First-principles data

At the r2SCAN+rVV10 with HSE06 band edges level, cubic yttrium dititanate (100) covered by tetragonal Ir3Si(001) (remark: this method failed a lab check: a barrier's change between two metals on one substrate) shows an electron Schottky barrier of 1.68 eV and a hole Schottky barrier of 2.82 eV.